- fcc Ir Σ9 (221)[1-10] symmetrical tilt grain boundary containing F, substituting for Ir, 2.25 solute atoms per nm²: DFT-r2SCAN shortest F-Ir distance 2.00 Å, Bader charge of the F solute -0.66 e, expansion normal to the boundary, relative to the clean one -0.08 Å